Mn7Co [R-3m]; DFT-LDA; total magnetic moment per atom 3.3 μ_B/atom